First-principles data

NaGaO2 (R-3m), +1% biaxial strain in the (0001) plane
functional: PET-OMat-S (machine-learned potential)
remark: without LO-TO splitting
maximum zone-center phonon frequency (no LO-TO splitting): 528 cm-1

CuH₂K (I4̄2d)
functional: rev-vdW-DF2
remark: without LO-TO splitting
maximum zone-center phonon frequency (no LO-TO splitting): 1690 cm-1

ordered Hf₀.₈Ti₀.₂S₁.₂Se₀.₈ (P3m1), -1% strain applied along the [11̄00] axis
functional: r²SCAN+D3(BJ)
remark: without LO-TO splitting
maximum zone-center phonon frequency (no LO-TO splitting): 334 cm-1

Al₂GaMg₂ (P2/m)
functional: PET-OMat-S (machine-learned potential)
remark: doubtful; without LO-TO splitting
maximum zone-center phonon frequency (no LO-TO splitting): 321 cm-1

TiP-type molybdenum monocarbide, at 8 gigapascals
functional: DFT (PBEsol)
remark: without LO-TO splitting
maximum zone-center phonon frequency (no LO-TO splitting): 736 cm-1

PdSb2 (Pnnm), +2.4% uniaxial strain along [010]
functional: hybrid DFT (HSE06)
remark: without LO-TO splitting
maximum zone-center phonon frequency (no LO-TO splitting): 199 cm-1

AuBa₂CuO₄ (P4/mmm), biaxially strained by -3% in the (100) plane
functional: hybrid DFT (HSE06)
remark: doubtful: the cells may be in different spin or electronic states, so their differences needn't come from the stated change; without LO-TO splitting
maximum zone-center phonon frequency (no LO-TO splitting): 645 cm-1

Al₄Ga₂N₅P (P3m1), biaxially strained by +0.75% in the (112̄0) plane
functional: DFT (r2SCAN)
remark: without LO-TO splitting
maximum zone-center phonon frequency (no LO-TO splitting): 800 cm-1

LaSc2InN4 (Pmmm)
functional: PET-OMat-S (machine-learned potential)
remark: without LO-TO splitting
maximum zone-center phonon frequency (no LO-TO splitting): 577 cm-1

Ag₃As₂Cs₃ (R3̄m), lattice fixed to that of Cs₃Ag₃P₂
functional: DFT (r2SCAN)
remark: without LO-TO splitting
maximum zone-center phonon frequency (no LO-TO splitting): 236 cm-1

AsMg₂PSr (P3m1)
functional: PET-MAD-S 1.6 (machine-learned potential)
remark: without LO-TO splitting
maximum zone-center phonon frequency (no LO-TO splitting): 294 cm-1

FeGaRhZr (F4̄3m)
functional: DFT (r2SCAN)
remark: without LO-TO splitting
maximum zone-center phonon frequency (no LO-TO splitting): 235 cm-1

Na3TeF (Pm-3m), +3.6% uniaxial strain along [111]
functional: r²SCAN+D4
remark: without LO-TO splitting
maximum zone-center phonon frequency (no LO-TO splitting): 234 cm-1

SrZnO₂ (strontium zinc oxide) (Pnma), at 8 gigapascals
functional: B3LYP
remark: without LO-TO splitting
maximum zone-center phonon frequency (no LO-TO splitting): 664 cm-1

Cl₄NaOSb (C2/m)
functional: r²SCAN+D3(BJ)
remark: without LO-TO splitting
maximum zone-center phonon frequency (no LO-TO splitting): 810 cm-1

BaRbSb (P4/nmm)
functional: DFT (r2SCAN)
remark: without LO-TO splitting
maximum zone-center phonon frequency (no LO-TO splitting): 103 cm-1

ScPt2Si2 (C2/m)
functional: DFT (PBEsol)
remark: without LO-TO splitting
maximum zone-center phonon frequency (no LO-TO splitting): 468 cm-1

CoCN₂ (cobalt carbodiimide) (P6₃/mmc), biaxially strained by -1% in the (0001) plane
functional: DFT (PBEsol)
remark: without LO-TO splitting
maximum zone-center phonon frequency (no LO-TO splitting): 1934 cm-1

IrMo (P4/mmm)
functional: PET-OMAD-S (machine-learned potential)
remark: without LO-TO splitting
maximum zone-center phonon frequency (no LO-TO splitting): 177 cm-1

Hf₂S₂Se₄Zr (C2/m), biaxially strained by -1% in the (001) plane
functional: r²SCAN+D3(BJ)
remark: without LO-TO splitting
maximum zone-center phonon frequency (no LO-TO splitting): 313 cm-1

B3PAsSb (Cm)
functional: DFT (PBEsol)
remark: without LO-TO splitting
maximum zone-center phonon frequency (no LO-TO splitting): 762 cm-1

CaGaH5 (P21), +3% biaxial strain in the (001) plane, other dimensions held
functional: DFT (r2SCAN)
remark: without LO-TO splitting
maximum zone-center phonon frequency (no LO-TO splitting): 1943 cm-1

Fe₃O₅Sr₂ (Cmmm), lattice fixed to that of Sr₂Cu₃O₅
functional: PET-OMat-S (machine-learned potential)
remark: without LO-TO splitting
maximum zone-center phonon frequency (no LO-TO splitting): 641 cm-1

Y2Sc2AlN5 (R3m), +1% uniaxial strain along [1-100]
functional: DFT (PBEsol)
remark: without LO-TO splitting
maximum zone-center phonon frequency (no LO-TO splitting): 636 cm-1